First-principles data

At the LDA on r2SCAN+rVV10 geometries level, a free-standing (101) film of 6 cation layers cut from tetragonal (P42/nmc) HfO2 (indexed on a 3.6 × 3.6 × 5.2 Å cell, bare, doped with 1 Zr for Hf per 45 Å² cell, dopants in the middle layers) (remark: not checked against measurements; the doped film is only metastable) shows a solution energy (taking up monoclinic ZrO2 and giving off monoclinic HfO2) of -0.058 eV per Zr and an abs. change in face-to-face E_vac offset (doped vs. undoped) of 0.00 eV.